crystal & symmetry & functional & capacity for Li of the first step of oxidation [mAh/g] & capacity for Li of the first step of reduction [mAh/g] \\
\hline
Li3NbO4 & Pmn21 & r2SCAN meta-GGA & 302 & 60 \\